{"compound": "Bi2AlGaO6", "space_group": "Cm, monoclinic", "method": "HSE", "remark": "doubtful: the cell and its end members may not have kept one structure", "enthalpy of mixing ΔH_mix from the Cm end members BiGaO3 and BiAlO3 [meV/atom]": 3.510}